r2SCAN run on mercury aluminum telluride (HgAl2Te4) (I-4) finished: E_form = -0.48 eV/atom
r2SCAN run on KLiTa2S6 (Cmmm) finished: E_form = -1.09 eV/atom